Calculated properties

ZnAu2Sn (space group Fm-3m) by vdW-DF-cx => E_form -0.05 eV atom⁻¹
InGaSe2I2 (space group Cm), -1.5% biaxial strain in the (010) plane by rVV10 => calculated VBM–CBM gap 0.71 eV
vacancy-ordered double perovskite Rb2SnCl6 (space group Fm-3m) by PET-MAD-S 1.6 (machine-learned potential) => E_form -1.77 eV atom⁻¹ [lab value: formation enthalpy = -1.761 eV/atom (single crystal, 298 K)]
Ba2ZrPbO6 (space group Fm-3m), +1% uniaxial strain along [111], other dimensions held by PBEsol0 => calculated VBM–CBM gap 4.42 eV